crystal	case	method	remark	QCC C_Q for Zn-67 [MHz]	electric field gradient asymmetry parameter
amorphous form of InGaZnO4	Zn atom (bonded to 5 O; 2.40 Å from the defect) at interstitial H (charge -1; as a hydroxyl; nearest metals Zn at 2.4 Å, Zn at 2.5 Å, Ga at 2.5 Å, Ga at 2.5 Å and In at 2.8 Å)	DFT-r2SCAN	such values missed their lab check; a learned potential made the glass; metals trap two of the electrons, and in HSE06 such forms are almost never as stable as charge +1	15.7	0.58